Simulation summary

We ran r2SCAN+rVV10 on the band of the wag of SiH2 bonded to Cl and Si (one mode per cell) at the reacting site after the step SiH2Cl2(g) → SiH2Cl* + Cl* (at the two atoms of one dimer (bare Si and bare Si)) on otherwise H-terminated Si(001)-2×1 (2.4 nm² cell) (remark: not checked against measurements; this method's intensities are noisy on Si and Ge, and weak ones by twofold or more; the product may have lower forms) and found that its absolute IR intensity A per cell (E-field perpendicular to the surface) is 100 km/mol.